Simulation summary

initially bare Ge(100), with buckled dimers (p(2×2)), then modified (added F: 15.6 per nm²), recoil ejection of GeF3 from the surface, kick along the outward normal to the group GeF3 as a whole, which has 1 Ge-Ge bond to the surface and whose Ge lies 1.12 Å below the highest atom, 1.28 nm² cell at 0 K | r2SCAN molecular dynamics (remark: not checked against measurements) | estimated kinetic energy of outward center-of-mass motion of escaped GeF3 for a recoil of 3.807 eV: 0.20 eV | estimated kinetic energy of outward center-of-mass motion of escaped GeF3 for a recoil of 4.287 eV: 0.76 eV